With PET-OMat-S (machine-learned potential), we obtain for CrB-type niobium monoboride (space group Cmcm, no. 63) (+3% biaxial strain parallel to (010)) (remark: without LO-TO splitting) a highest zone-center phonon frequency of 543 cm⁻¹.
Calculations on HgCd₄STe₄ (space group R3m, no. 160) (-0.8% biaxial strain parallel to (0001)) with r2SCAN (remark: without LO-TO splitting) yield a highest zone-center phonon frequency of 267 cm⁻¹.